Computed values

Ru₂LaMgGe₂ (P4mm, #99), neutral Ge_Ru center, 24-atom cell
functional: DFT-r2SCAN
average outward displacement of the defect's nearest neighbors: 0.096 Å
greatest distance moved by any host atom: 0.174 Å

Zn₂Cd₃MgO₆ (R3, #146), neutral v_O center (site 1 of 4), 24-atom cell
functional: DFT-r2SCAN
average outward displacement of the defect's nearest neighbors: -0.217 Å
greatest distance moved by any host atom: 0.291 Å

V₂MnBaK₂O₈ (P-3m1, #164), neutral Va_O center (2-fold site), 28-atom cell
functional: DFT-r2SCAN
average outward displacement of the defect's nearest neighbors: 0.156 Å
greatest distance moved by any host atom: 0.237 Å

NiCo₃Si₈ (C2/m, #12), neutral Co_Si center (site 4 of 4), 36-atom cell
functional: DFT-PBEsol
average outward displacement of the defect's nearest neighbors: -0.016 Å
greatest distance moved by any host atom: 0.050 Å

AgNaF₆ (R-3, #148), neutral v_Na center, 32-atom cell
functional: DFT-r2SCAN
average outward displacement of the defect's nearest neighbors: -0.004 Å
greatest distance moved by any host atom: 0.040 Å

Cd₃Pb₃S₅Se (P1, #1), neutral v_S center (site 4 of 5), 24-atom cell
functional: DFT-r2SCAN
average outward displacement of the defect's nearest neighbors: -0.112 Å
greatest distance moved by any host atom: 1.083 Å

LaNi4Zn2 (I4/mmm), neutral La-on-Zn antisite, 28-atom cell
functional: DFT-r2SCAN
average outward displacement of the defect's nearest neighbors: 0.157 Å
greatest distance moved by any host atom: 0.195 Å

GaRu₅Zr₄ (P4/mmm, #123), neutral v_Ga center, 40-atom cell
functional: DFT-r2SCAN
average outward displacement of the defect's nearest neighbors: -0.010 Å
greatest distance moved by any host atom: 0.107 Å

NiPtTi₆Si₈ (Pm, #6), neutral Pt_Si center (site 4 of 8), 32-atom cell
functional: DFT-r2SCAN
average outward displacement of the defect's nearest neighbors: 0.039 Å
greatest distance moved by any host atom: 0.187 Å

GaAl5N3As3 (P1), neutral Al vacancy (next to 5 As), 24-atom cell
functional: DFT-r2SCAN
average outward displacement of the defect's nearest neighbors: -0.085 Å
greatest distance moved by any host atom: 0.430 Å

V₃TiO₆ (R3m, #160), neutral Ti_V center (site 3 of 3), 30-atom cell
functional: DFT-r2SCAN
remark: doubtful
average outward displacement of the defect's nearest neighbors: 0.025 Å
greatest distance moved by any host atom: 0.296 Å

YScN2 (C2/m), neutral Y vacancy (site 1 of 2), 32-atom cell
functional: DFT-r2SCAN
average outward displacement of the defect's nearest neighbors: 0.152 Å
greatest distance moved by any host atom: 0.250 Å